Calculated properties

crystal & case & theory & remark & mean bond length ⟨r⟩ of the stretching bonds [Å] \\
\hline
pristine Ru(0001) slab & band of the antisymmetric Ru-B stretch of B bonded to three Ru (the lower in wavenumber of 2 such; one mode per cell) at the reacting site after the step BH3 → BH2* + H*, 1.0 nm² cell & rev-vdW-DF2 & the product may have lower forms & 2.102 \\